DFT results

trigonal Au<sub>10</sub>Ga<sub>2</sub>Al<sub>33</sub>N<sub>35</sub> (space group No. 156) by r2SCAN meta-GGA => ΔR between polarizations at 555 nm 3 points
monoclinic YFe<sub>3</sub>RhAs<sub>12</sub> (space group No. 13) by Boltzmann equation in r2SCAN => coherence fraction κ<sub>C</sub>/(κ<sub>P</sub> + κ<sub>C</sub>) at room temperature from r2SCAN BTE calculations 18.28 %, ratio of maximum to minimum directional lattice thermal conductivity at room temperature from the Boltzmann transport equation with the r2SCAN functional 1.05, minimum over directions of the lattice thermal conductivity κ<sub>l</sub> at room temperature from r2SCAN Boltzmann transport 1.93 W/m·K, mean relative phonon linewidth at room temperature (BTE, r2SCAN) 1.57 %, mean phonon thermal conductivity at room temperature calculated with the r2SCAN functional 1.98 W/m·K
orthorhombic Pt<sub>3</sub>Bi<sub>2</sub>Sb (space group No. 63) by r2SCAN, intrinsic part, bands filled at 300 K => spin Hall conductivity (r2SCAN) 424 ħ/e S/cm, r2SCAN spin Hall conductivity with spin polarization parallel to the spin current 344 ħ/e S/cm
trigonal Be<sub>4</sub>GeTe<sub>5</sub> (space group No. 156) by HSE06 hybrid DFT => calculated bandgap 1.4 eV
rock-salt ZrN (space group No. 225) by DFT (PBEsol) => mass per unit volume 7.41 g cm⁻³, ΔE vs. competing phases -97 meV atom⁻¹, density of states at the Fermi level 0.33 per eV per atom [experiment: density 7.32 g/cm³ (fcc)]
tetragonal Ba<sub>3</sub>SrSc<sub>2</sub>Ta<sub>2</sub>O<sub>12</sub>(210) (space group No. 132) by r2SCAN meta-GGA => surface energy per unit area 1.4 J/m2
orthorhombic NaSi<sub>2</sub>P<sub>3</sub> (space group No. 36), temperature: 300 by r2SCAN meta-GGA => κ<sub>L</sub> along c at room temperature (r2SCAN-BTE) 4.79 W/m·K
monoclinic ScTa<sub>2</sub>S<sub>6</sub> (space group No. 12) by r2SCAN+rVV10 => mass per unit volume 5.36 g cm⁻³, ΔE vs. competing phases 22 meV atom⁻¹, cohesive energy 5.78 eV/atom, density of states at the Fermi level 0.34 per eV per atom